DFT results

SCAN run on Sn2Zr3CGe4 in Imm2 finished: density of states within about 0.2 eV of the Fermi energy = 0.188 states/eV per atom
PBEsol run on scandium indium aluminum nitride ScInAl₂N₄ in I4̄, +2.4% uniaxial strain along [001], other dimensions held finished: calculated minimum vertical band gap = 2.631 eV